Computed values

| compound | system | theory | remark | r(C-H) [Å] | internuclear distance of the carbon-carbon bond [Å] | height above the topmost non-hydrogen atom of the adsorbate-free surface [Å] |
|---|---|---|---|---|---|---|
| am-Ta2O5 with a surface OH concentration of 4.7 per nm² | C atom (in C3H8AlO2; bonded to 3 H and C; one of 2 alike) of the adsorbed product of the step O-AlMe(OiPr)* + H2O → O-Al(OH)(OiPr)* + CH4 (earlier: AlMe2(OiPr) monomer binds at O-H and loses Me as CH4), θ = 0.79 nm⁻² | r²SCAN+rVV10 | one small patch, and a learned potential made the glass; the surface is metastable, as it has a lower form; the product may have lower forms | 1.09 | 1.52 | 3.2 |